Crystal  Symmetry  Case  Functional  Remark  Valence band maximum below the vacuum level [eV]
Ca2ZnNAs(100) surface  No. 11  12.7 Å film  HSE  -  2.71
platinum(IV) selenide (PtSe2)  -  two-dimensional crystal  HSE  -  6.14
magnesium carbodiimide (MgCN2)  No. 166  (11-20) surface plane, 4.9 Å film  MGGAC  -  5.47
MgZrTiO5(100) surface  No. 12  10.0 Å film  HSEsol  -  8.32
CaInBr3  Cmcm  (010) surface, 13.8 Å film  optB86b-vdW  -  6.02
SrCa2Te3(010) surface  No. 71  12.8 Å film  GGA-PBEsol  -  4.61
MgMnBi2S4Cl2(010) surface  No. 12  3.8 Å film  GGA-PBEsol  not the ground state  5.30
In2Ga4As3Sb3  P31m  (10-10) surface, 19.1 Å film  HSE  -  4.86